Computed values

Calculations on ion-pair dissociation of gaseous ReBr into Re⁺ and Br⁻ by electron impact with B2GP-PLYP-D3(BJ)//ωB97X-D3(BJ) (remark: not checked against measurements; a ground state's spin is unsure) yield a thermochemical reaction threshold ΔE(0 K) of 7.12 eV. With DFT-r2SCAN, we obtain for a cadmium-on-gallium substitution (Cd$_{\mathrm{Ga}}$) in GaN (gallium(III) nitride) (spin state with total moment 1 μB for defect charge 0 and 0 μB for defect charge -1) (remark: such values missed their lab check) a relaxation energy in charge state 0, from the equilibrium geometry of charge state -1 of 0.19 eV, a Huang–Rhys factor in charge state 0, starting from the geometry of charge state -1 of 2.9, a ħω_eff, charge state q = 0, along the 0/-1 configuration coordinate of 31 meV, a relaxation energy in charge state -1, from the equilibrium geometry of charge state 0 of 0.21 eV, a Huang–Rhys factor in charge state -1, starting from the geometry of charge state 0 of 3.3 and a ħω_eff, charge state q = -1, along the 0/-1 configuration coordinate of 39 meV. With r2SCAN+rVV10, we obtain for PH$_{3}$ on TiN(111) with the next N layer replaced by a full layer of O (molecularly adsorbed at 1.08 per nm²) (remark: an idealized termination) an adsorbate net charge from Bader analysis of 0.02 e and a change in surface work function due to the adsorbate of -0.10 eV. With r2SCAN-D4//ωB97X-D3(BJ), we obtain for gaseous MoCl3(PMe3)2 (name: trichlorobis(trimethylphosphine)molybdenum) (remark: not checked against measurements) a vertical ionisation energy (VIE) of 6.54 eV, an adiabatic IP of 5.83 eV, a vertical EA of 1.16 eV, an EA_adiab of 1.68 eV and an E(neutral) − E(anion) at the anion's equilibrium geometry of 1.98 eV. With transition-state theory on optB88-vdW//r2SCAN+rVV10, we obtain for the reaction O-H* + Mo(NtBu)2(NMe2)2 → O-Mo(NtBu)(NHtBu)(NMe2)2* (Mo(NtBu)2(NMe2)2 = bis(tert-butylimido)bis(dimethylamido)molybdenum) on amorphous WO$_{3}$ with 4.1 × 10¹⁴ OH/cm² (model of W native oxide) (1.46 nm² surface unit cell, gas-phase pressure of 10 Pa) (remark: r2SCAN+rVV10 missed its lab check on sticking probabilities; no saddle was found; one patch of a glass that a learned potential made; the product can fall back, so it assumes a further step that takes 1 s; with estimated vibrations) a log10 of net reaction events per site per second at 150 °C, disregarding competing reactions of 4.1, a log10 of net reaction events per site per second at 250 °C, disregarding competing reactions of 1.0, a log10 of net reaction events per site per second at 350 °C, disregarding competing reactions of -2.0 and a log10 of net reaction events per site per second at 450 °C, disregarding competing reactions of -4.2. Calculations on gaseous GaMe(OMe)2 (name: dimethoxo(methyl)gallium) with ωB97X-D3(BJ) yield a ZPVE of 3.265 eV. Calculations on an orthorhombic (Pca2_1) Hf$_{0.5}$Zr$_{0.5}$O$_{2}$(001) ferroelectric capacitor with W(110) electrodes at zero bias (8 cation planes thick, ordered alloy, bcc W strained to fit the film, abrupt single-domain model, polarization counted from cubic fluorite, with 1 O removed for each outermost cation at its top interface, polarized toward the top interface, at the interface that the polarization points away from) with r2SCAN+rVV10 (remark: not checked against measurements) yield an O(film)–W(electrode) contacts per unit interface area of 18.9 per nm², a smallest interatomic separation between film-side O and electrode-side W of 2.08 Å, a mean interfacial bond length between film O and electrode W of 2.18 Å, a Zr(film)–W(electrode) contacts per unit interface area of 13.9 per nm², a smallest interatomic separation between film-side Zr and electrode-side W of 2.91 Å and a mean interfacial bond length between film Zr and electrode W of 3.37 Å. Calculations on a rhodium-on-gallium substitution (Rh$_{\mathrm{Ga}}$) in InGaZnO$_{4}$ (IGZO) (P2/m) (no cation disorder, net spin moment per supercell 2 μB in charge state 0 and 1 μB in charge state -1) with DFT-HSE06 (remark: such barriers missed their lab check, and real ones can be far lower) yield a classical e⁻ capture barrier (CCD curve crossing, q$_{initial}$ = 0) of 0.22 eV, a ΔE$_{b}$ for e⁻ capture (Marcus), initial charge state 0 of 0.21 eV and a Marcus barrier for hole capture in charge state -1 of 0.94 eV. Calculations on one In atom on free-standing graphene with a trivacancy with rev-vdW-DF2 on r2SCAN+rVV10 geometries (remark: not checked against measurements; leaving the opening costs more) yield a permeation barrier across the sheet, referenced to the lowest-energy site of 0.02 eV. Calculations on CH$_{3}$* → CH$_{2}$* + H* on Mo(321) with RPBE//rev-vdW-DF2 yield a transition-state energy relative to the adsorbed reactant of 0.94 eV. Calculations on thermal ALD of CoSi2 on Si-terminated CoSi2(111) from Co(CH2CHCH2)(CO)3, then Si2Cl6, then H2 (doses: 10 Pa for 2 s then 100 Pa for 10 s then 100 Pa for 10 s, with 5 s purges) with a mean-field microkinetic model on r2SCAN+rVV10//rev-vdW-DF2 (worse than guessing on published processes) (remark: this model missed its lab check; growth from the precursor alone may be false; the model has no sink for the precursor's carbon, so any that stays limits growth; no growth of CoSi2, with solid C favoured; that may be false, as this functional puts deposition too far uphill) yield a net GPC (Co, 100 °C) of 0.00 atoms/nm² and a net GPC (Si, 100 °C) of 0.00 atoms/nm². Calculations on Ga/Ta co-substituted Pca2₁ Hf$_{0.5}$Zr$_{0.5}$O$_{2}$ (Ga on 3.12% of cation sites, Ta on 3.12% of cation sites) (fully relaxed at zero stress, one Hf$_{15}$Zr$_{15}$GaTaO$_{64}$ special quasirandom structure, uniform switching path that exchanges the polar and spacer layers) with DFT-r2SCAN (remark: not checked against measurements; another path to the same state is lower) yield a ferroelectric switching barrier of 48.6 meV per formula unit. With r2SCAN+rVV10, we obtain for the reaction O-Sn(NMe2)3* + H2O → O-Sn(NMe2)2(OH)* + HNMe2 (co-reactant's ligand exchange; following O-H* + Sn(NMe2)4 → O-Sn(NMe2)3* + HNMe2; the grafted Sn is bonded to one O of the surface) on hydroxylated bixbyite In$_{2}$O$_{3}$(111) with 3.4 bridging OH/nm² (periodic surface cell, 1.78 nm²) a Sn–O distance for the bond formed in the reaction, in the product of 2.02 Å. Calculations on the reaction Ba* + F* + Hacac(g) → Ba(acac)* + HF(g) at a top Ba atom (originally bonded to 7 F) on (111) facet of BaF$_{2}$ (1.48 nm^2 surface supercell) with HSE06-D3(BJ)//r2SCAN+rVV10 (remark: not checked against measurements) yield a ligand-uptake reaction energy of 0.19 eV. Calculations on the arsenic-hydrogen pair (As$_{\mathrm{Si}}$–H$_{\mathrm{i}}$) in 4H-silicon carbide (4H polytype, charge +1, spin 1/2, on the quasi-cubic site of Si, about Cs symmetry, nucleus: H with 1 C at 1.13 Å, part of the defect, 3.51 Å from the atom with the most spin) with DD-PBE0 on HSE06 geometries (remark: this charge is never the stable one) yield an isotropic ¹H HFCC a$_{iso}$ of 267 MHz, an axial component b of the ¹H hyperfine tensor (with A∥ = a + 2b) of 2.15 MHz and a spin density integrated over the atom's Voronoi cell of 0.114 electrons. Calculations on the reaction O-H* + Hf(NEtMe)4 → O-Hf(NEtMe)3* + HNEtMe (Hf(NEtMe)4 = tetrakis(ethylmethylamido)hafnium) at a full inhibitor layer of aniline (bound by aniline + OH* → C6H6N* + H2O; 4.2 per nm²) on amorphous HfO$_{2}$ with 6.7 OH per 100 Å² of surface (simulation cell cross-section 1.19 nm²) with r2SCAN+rVV10 (remark: not checked against measurements; a surface atom is drawn up, over an unknown barrier; an unconfirmed saddle; one patch of a glass that a learned potential made) yield a saddle-point energy relative to the isolated reactants of 1.39 eV and a ΔE‡ shift of the TS level by the inhibitor (inhibited − uninhibited, best site on each) of 3.55 eV. Calculations on rock-salt Al$_{0.75}$Sc$_{0.25}$N co-doped with 8.33 at.% Zn and 8.33 at.% Si (cation basis) (no applied stress, one SQS realization with cell contents Al$_{28}$Sc$_{12}$Si$_{4}$Zn$_{4}$N$_{48}$) with r2SCAN+rVV10 yield an effective coordination number of Al of 5.8, an average bond length l$_{av}$ of Al of 2.049 Å, an effective coordination number of Sc of 5.8, an average bond length l$_{av}$ of Sc of 2.157 Å, an effective coordination number of Zn of 5.7 and an average bond length l$_{av}$ of Zn of 2.155 Å. With DFT-r2SCAN, we obtain for an In atom (neighbours O at 2.11, 2.12, 2.16, 2.19, 2.21 and 2.24 Å; nearest metal In at 3.13 Å; 4.6 Å from the defect) at an O vacancy (charge +1; the missing O was bonded to 2 In and 1 Ga; nearest metals Ga at 1.7 Å, In at 2.2 Å, In at 2.4 Å, Ga at 3.2 Å and Zn at 3.4 Å) in a-InGaZnO (In:Ga:Zn = 3:1:2) (remark: a learned potential made the glass; it may ionize in a larger cell; this form is never the stable one in HSE06) a s-like net spin within the atom's PAW radius of 0.002 electrons, a p spin population ρ$_{p}$ inside the atom's PAW sphere of 0.002 electrons and a d-orbital spin population in the atom's PAW sphere of 0.002 electrons. Calculations on an MFM capacitor of tetragonal (P4mm) BaTiO$_{3}$ (001) with its TiN(001) top and bottom electrodes shorted (16 cation planes thick, ending in TiO2 below and BaO above, rock-salt TiN strained to fit the film, abrupt single-domain model, polarized away from the top interface) with RPBE on r2SCAN+rVV10 geometries (remark: not checked against measurements; the electrode is strained by up to 6.1%; carriers spilled into the film in r2SCAN+rVV10, so barriers and fields reflect a pinned band edge, not the interface; rough, as the potential in the film isn't linear) yield an out-of-plane internal field E$_{int}$ in the film (positive if parallel to the polarization) of 1.4 MV/cm. Calculations on an O vacancy near the interface of amorphous Al2O3 on amorphous SiO2 (2.6 Å into the amorphous Al2O3 from interface 1, at a site bonded to 3 Al) with DFT-HSE06 (remark: one site in one model; one charge is only metastable; the glass itself may hold the carrier; not converged with the cell's size; this method missed its lab check) yield an ε(0/-2) − E$_{VBM}$, a-Al$_{2}$O$_{3}$ of 5.45 eV, a (0/-2) charge transition level below the CBM of amorphous Al$_{2}$O$_{3}$ of -0.02 eV, an ε(0/-2) − E$_{VBM}$, a-SiO$_{2}$ of 5.97 eV and a (0/-2) charge transition level below the CBM of amorphous SiO$_{2}$ of 1.50 eV. With DFT-HSE06, we obtain for the germanium-silicon pair (Ge$_{\mathrm{Si}}$–Si$_{\mathrm{i}}$) in Si (silicon) (charge -1, spin 1/2, about Cs symmetry, nucleus: Ge with 4 Si at 2.34 to 2.53 Å, part of the defect and with the most spin) (remark: probably depends on the cell's size; sensitive to the k-mesh) a spin density integrated over the atom's Voronoi cell of 0.131 electrons, a spin-up minus spin-down s occupation in the atom's PAW sphere of 0.002 electrons and a p contribution to the site's PAW-sphere spin magnetisation of 0.070 electrons. With CCSD(T)//PBE0-D3(BJ), we obtain for the gas-phase reaction Mg(NEtMe)2 → Mg(NHMe)(NEtMe) + C2H4 (remark: not checked against measurements) an enthalpy change of the reaction at 298 K of 82.5 kJ mol⁻¹. Calculations on the reaction CH3CH2CH3* → CH3CHCH3* + H* on Si-terminated NiSi2(111) with optB88-vdW//rev-vdW-DF2 (remark: the same calculation in rev-vdW-DF2 missed its lab check) yield a transition-state energy relative to the adsorbed reactant of 1.54 eV and a transition-state energy relative to the gas-phase reactant of 1.18 eV. With r2SCAN+rVV10, we obtain for a bromine-on-nitrogen substitution (Br$_{\mathrm{N}}$) in hexagonal boron nitride a Br–B nearest-neighbour bond length for charge -2 of 2.01 Å and a distance of the Br atom from the lattice site, charge -2 of 1.85 Å. Calculations on an isolated pair of neutral W and Tl atoms (lowest electronic state found, the interaction energy over the bare nuclei's repulsion) with scalar-relativistic r2SCAN (remark: not checked against measurements) yield a screening function at an interatomic distance of 0.45 Å of 0.0411, a screening function at an interatomic distance of 0.5 Å of 0.0318, a screening function at an interatomic distance of 0.6 Å of 0.0196, a screening function at an interatomic distance of 0.7 Å of 0.0127, a screening function at an interatomic distance of 0.8 Å of 0.00843 and a screening function at an interatomic distance of 0.9 Å of 0.00570. Calculations on cyclo[C(C(C)(CH2))CCHC(CH3)(O)CHCH] adsorbed on Ru(10-11) with rev-vdW-DF2 yield a minimum bond length from adsorbed-species carbon to surface ruthenium of 2.12 Å, a minimum bond length from adsorbed-species oxygen to surface ruthenium of 2.09 Å, a maximum C-C bond length within the adsorbate of 1.53 Å and a C–O bond length in the adsorbate of 1.48 Å. Calculations on a neutral vacancy (V$_{\mathrm{Zr}}$) in Zr (zirconium) (P6$_{3}$/mmc) with DFT-r2SCAN (remark: not checked against measurements) yield a defect formation energy of 2.29 eV. Calculations on [VO$_{2}$Cl(H$_{2}$O)$_{3}$](aq) ⇌ [VO$_{2}$Cl(OH)]⁻(aq) + 2 H$_{2}$O + H⁺(aq) with PBE0-D3(BJ)/SMD//B3LYP-D4 with no outer waters and a literature proton hydration energy (remark: the same calculation in ωB97M-V/SMD missed its lab check; the method's mean absolute error on like measurements is 4.1 log units) yield a −log K$_{a}$ at 25 °C of -6.8. With DFT-r2SCAN, we obtain for a Ga atom (bonded to 5 O; 3.58 Å from the defect) at an O vacancy (charge +2; the missing O was bonded to 1 In and 2 Ga; nearest metals Ga at 2.4 Å, In at 2.5 Å, Ga at 2.9 Å, Ga at 2.9 Å and Ga at 3.3 Å) in a-InGaZnO (In:Ga:Zn = 1:4:1) (remark: not checked against measurements; a learned potential made the glass; without the cell's charged background, about 0.2 eV higher per unit of positive charge; with the core hole its sign may differ) an initial-state ΔBE(Ga 1s) vs. the Ga mean in the defect-free film of -0.14 eV and an initial-state Ga 1s core-level binding energy shift relative to the same atom in the defect-free structure of 0.28 eV. Calculations on the reaction Si-CH3 + H2 → Si-H + CH4 of one molecule with one Si-CH3 bond in low-k organosilicate glass (SiCOH) with a 1:1 CH3:Si ratio (Si$_{22}$C$_{22}$O$_{33}$H$_{66}$ supercell) (bond with min. E$_{TS}$ among those tested) with r2SCAN+rVV10 (remark: barely checked against measurements; the glass is a bond-switching model; probably about 0.2 eV too low, to judge by coupled cluster on molecules) yield a transition-state energy above the molecule's lowest state beside the bond of 2.84 eV. Calculations on magnesium in an interstitial position (Mg$_{\mathrm{i}}$) in ordered Hf$_{0.5}$Zr$_{0.5}$O$_{2}$ (P2$_{1}$) (ordered alloy) with DFT-r2SCAN (remark: a lower state may be missing) yield an unpaired-spin count for q = +2 of 0.0, an unpaired-spin count for q = +1 of 1 and an unpaired-spin count for q = 0 of 0.0. With ωB97M-V without VV10//ωB97X-D3(BJ), we obtain for gaseous Mg(CF3)Cl (name: chloro(trifluoromethyl)magnesium) (remark: not checked against measurements) an isotropic static electronic polarizability of 7.78 Å^3.